Calculated properties

[r2SCAN on HSE06 geometries] rutile germanium dioxide, point defect V(Ge), charge -2, spin 1, about Ci symmetry, nucleus: O with 2 Ge at 1.77 to 1.78 Å, 2.77 Å from the atom with the most spin, mean of 2 alike: spin-up minus spin-down electron count in the atom's Voronoi cell = 0.037 electrons
[HSE06 ΔSCF on r2SCAN+rVV10 geometries] β-Si3N4 (0001) facet functionalized with NH2 at 6.0/nm² and NH at 6.0/nm², N atom (in C12H30HfN3; bonded to 2 C and Hf; accepting an H bond from N; one of 3 alike) of the adsorbed product of the step N-H* + Hf(NEt2)4 → N-Hf(NEt2)3* + HNEt2, at a coverage of 0.67/nm² (remark: its lab check passed, but had no case like this; the product may have lower forms): N 1s binding energy (referenced to the vacuum level of the adsorbate-free surface, calibrated to one measured line) = 401.26 eV, ΔBE(N 1s) vs. the substrate peak = 0.83 eV
[scalar-relativistic PBE0] free pair of neutral cadmium and lanthanum atoms, lowest-lying state found, central collision (b = 0), energy in the centre-of-mass frame (remark: not checked against measurements): distance of closest approach at 1000 eV = 0.731 Å, distance of closest approach at 3000 eV = 0.529 Å
[r2SCAN+rVV10] hydroxyl-covered (0001) face of alpha-Al2O3 bearing 15.3 bridged OH groups per square nanometre, C atom (bonded to 2 H, O and C; one of 4 alike) of intact adsorbed Hf(OEt)4, at a coverage of 0.73/nm²: interatomic distance between bonded C and H atoms = 1.10 Å, interatomic distance between bonded C and O atoms = 1.41 Å, carbon–carbon bond length = 1.52 Å, vertical distance above the highest heavy atom of the adsorbate-free surface = 3.1 Å
[PBEsol on r2SCAN+rVV10 geometries] freestanding (001)-oriented Hf0.5Zr0.5O2 thin film 5 cation layers thick, cut from the ferroelectric orthorhombic Pca2_1 phase, alternately stacked Hf and Zr planes, polar direction parallel to c, bare faces designated by the polarization of the bulk-truncated slab (remark: not checked against measurements): bulk energy of the parent phase with respect to monoclinic P21/c bulk = 55.8 meV per cation
[RPBE//rev-vdW-DF2] surface reaction Ta(CH3CH(CH2)CH3)F4(ads) → TaF4(ads) + CH3CH(CH2)CH3(ads) on Al-terminated Al3Ta(110) (remark: this method puts whole depositions too far uphill): ΔE_rxn (species adsorbed separately) = -0.37 eV
[DFT (r2SCAN)] Mg-doped wurtzite GaN with 6.25% cation substitution and compensating N vacancies on 2.08% of N sites, zero stress, one Ga45Mg3N47 special quasirandom structure (SQS), single-domain (remark: not checked against measurements): second-order elastic constant C11 = 326 GPa, second-order elastic constant C12 = 124 GPa, second-order elastic constant C13 = 92 GPa, second-order elastic constant C33 = 362 GPa, second-order elastic constant C44 = 88 GPa
[DFT (r2SCAN)] zirconia [P42/nmc], point defect Ca(Zr): QTAIM charge of the Ca atom with the defect in the 0 charge state = 1.59 e, QTAIM charge of the Ca atom with the defect in the -2 charge state = 1.58 e